Formula  Symmetry  System  Method  Mean abs. μ_spin in Mn spheres [μB]  Mean abs. μ_spin in Mo spheres [μB]
Y₂MoMnO₇  Fd3̄m  random solid solution  r²SCAN+U  3.37  0.57